CoNiRu2Cu3 [Imm2]
functional: DFT-r2SCAN
magnetic moment: 0.48 μB/atom

F₆SrVZn [P312], (11-20) face, 10.8 Å slab
functional: r²SCAN+rVV10
magnetic moment: 0.33 μB/atom

Nb4Mn5Al [P4/mmm]
functional: DFT-HSE06
magnetic moment: 0.57 μB/atom

PrAsO4 [I41/a]
functional: HISS
magnetic moment: 0.33 μB/atom

NdY3S6 [P21/m], (010) surface, 3.9 Å film
functional: DFT-PBEsol
magnetic moment: 0.30 μB/atom

full-Heusler MnRu₂Sn, (110) face, 8.7 Å slab
functional: DFT-PBEsol
remark: not the ground state
magnetic moment: 0.72 μB/atom

CuTe₈V₄ [F-43m], (001) face, 10.7 Å slab
functional: DFT-r2SCAN
magnetic moment: 0.47 μB/atom

CoGa₅Ir₆ [Immm], (001) face, 6.4 Å slab
functional: DFT (LDA)
magnetic moment: 0.06 μB/atom

MgMnP [P4/nmm], (100) face, 3.7 Å slab
functional: DFT-PBEsol
magnetic moment: 0.73 μB/atom

F₆MnSr [R-3m]
functional: DFT-HSE06
magnetic moment: 0.38 μB/atom

VO (vanadium(II) oxide) [P4/nmm], (001) face, 4.5 Å slab
functional: PBEsol+U
magnetic moment: 1.46 μB/atom

orthorhombic bismuth iron oxide, (001) face, 10.7 Å slab
functional: DFT-PBEsol
remark: not the ground state
magnetic moment: 0.73 μB/atom